DFT results

Task: estimate the DFT (PBEsol) result for interstitial C solute at the asymmetric 52.2° Σ75 (3 -4 0)/(2 -11 10) boundary in fcc Rh (site at rank 3 of 141 in descending stability according to a machine-learned interatomic potential, solute atoms per area 0.92 nm⁻²) (remark: not checked against measurements).
Answer: segregation energy relative to the most stable bulk Rh site (negative = bound) -0.79 eV